Calculated properties

hexagonal diamond silicon, point defect Mn_Si, 1 in 72 | r2SCAN+rVV10 (remark: doubtful) | substitution energy E_sub 1.89 eV
HfTiCu2Ge4 [P4mm], Zr substituting for Ti, 1 in 4 | PBEsol | substitution energy E_sub -0.51 eV
chalcopyrite zinc tin arsenide [I4̄2d], point defect Ge_Zn, 1 in 8 | HSE06 (remark: doubtful: it includes the strain energy of another functional's geometry) | substitution energy E_sub 2.33 eV
intermetallic Sr₄GaBi [C2/c], point defect Ge_Bi, 1 in 4 | r2SCAN+SOC (remark: doubtful: it includes the strain energy of another functional's geometry) | substitution energy E_sub 1.02 eV
intermetallic InNiBi [F4̄3m], point defect Al_Ni, 1 in 8 | TM (remark: doubtful: it includes the strain energy of another functional's geometry) | substitution energy E_sub 0.95 eV
Ti4Ni7Ge6 [Im-3m], Mn substituting for Ni (6-fold site), 1 in 14 | LDA (remark: doubtful: it includes the strain energy of another functional's geometry) | substitution energy E_sub -0.16 eV
ordered W₀.₂₅Mo₀.₇₅S₀.₅Se₁.₅ [P6̄m2], point defect Te_S, 1 in 6 | rev-vdW-DF2 | substitution energy E_sub 1.12 eV
ordered GeS₀.₂₅Te₀.₇₅ [Cm], point defect Sb_Te (site 1 of 4), 1 in 12 | LDA | substitution energy E_sub 0.65 eV
intermetallic NiAl₂ [I4/mmm], point defect In_Al (10-fold site), 1 in 20 | PBEsol | substitution energy E_sub 0.66 eV
intermetallic YScPt₂ [P2₁/m], point defect Ag_Pt (10-fold site), 1 in 16 | HSE06 | substitution energy E_sub 2.13 eV
zirconium titanium nitride (ZrTi₂N₃) [P3̄m1], point defect C_N (site 4 of 4), 1 in 24 | PBEsol | substitution energy E_sub 2.02 eV
hafnium zirconium vanadium sulfide (Hf₂Zr₂VS₁₀) [P3m1], point defect Br_S (site 2 of 10), 1 in 30 | rVV10 | substitution energy E_sub -0.01 eV
A15 Nb₃Si [Pm3̄n], point defect Cd_Si, 1 in 8 | r²SCAN | substitution energy E_sub 2.32 eV
Zr2TiNi4Sb4 [I-42m], Bi substituting for Sb (site 1 of 2), 1 in 12 | LDA (remark: doubtful: it includes the strain energy of another functional's geometry) | substitution energy E_sub 0.72 eV
nickel vanadium selenide (NiV₂Se₆) [C2/m], point defect Hf_V, 1 in 6 | LDA (remark: doubtful: it includes the strain energy of another functional's geometry) | substitution energy E_sub -1.16 eV
C54 TiSi2 [Fddd], Pb substituting for Si, 1 in 24 | HSE06 | substitution energy E_sub 2.61 eV
scandium carbide (Sc₃C₂) [R3̄c], point defect Lu_Sc, 1 in 18 | optB88-vdW (remark: doubtful: it includes the strain energy of another functional's geometry) | substitution energy E_sub 0.31 eV
PdPt2Sb2 [R-3m], In substituting for Sb, 1 in 14 | PET-OMAD-S (machine-learned potential) | substitution energy E_sub 0.25 eV
palmierite-type barium orthovanadate, point defect Ru_V, 1 in 8 | PBEsol | substitution energy E_sub 7.40 eV
Ta2WMoN4 [P3m1], O substituting for N (next to 6 Ta), 1 in 16 | SOGGA (remark: doubtful: it includes the strain energy of another functional's geometry) | substitution energy E_sub -0.75 eV
Nb3CN2 [R32], Hf substituting for Nb (site 1 of 2), 1 in 24 | r²SCAN (remark: doubtful) | substitution energy E_sub -0.79 eV
Na₂Ga₂GeS₆ [Fdd2], point defect Pb_Ge, 1 in 4 | PBEsol | substitution energy E_sub 1.38 eV
intermetallic MgY₂Ni₉ [C2/m], point defect La_Y, 1 in 6 | r²SCAN (remark: doubtful: it includes the strain energy of another functional's geometry) | substitution energy E_sub 0.50 eV
Ba₄OBr₆ [P6₃mc], point defect Sr_Ba (10-fold site), 1 in 16 | PBEsol | substitution energy E_sub 0.30 eV